* BaI6LaNa in No. 143: r2SCAN+rVV10 crystallographic density Dx 5.15 g/cm^3
* AlRbSiTe4 in No. 23: r2SCAN+rVV10 crystallographic density Dx 4.17 g/cm^3, energy above the lowest-energy combination of other phases -16 meV atom⁻¹, energy of cohesion 3.38 eV per atom
* titanium difluoride in No. 225: r2SCAN+rVV10 crystallographic density Dx 4.27 g/cm^3, energy of cohesion 5.48 eV per atom; vs observed: TiF2 (phase not stated): density = 3.79 g/cm³ (powder, 298 K)
* AuNaTe in No. 51: r²SCAN crystallographic density Dx 6.35 g/cm^3, energy above the lowest-energy combination of other phases 15 meV atom⁻¹, energy of cohesion 2.87 eV per atom